Formula & Symmetry & Case & Theory & E$_{form}$ [eV] \\
\hline
NbTi$_3$Si$_3$Ge & Pm & neutral silicon-on-titanium antisite defect ($\mathrm{Si_{Ti}}$) (site 3 of 3), 32 atoms per supercell, pure elements as reference & PBEsol & 1.31 \\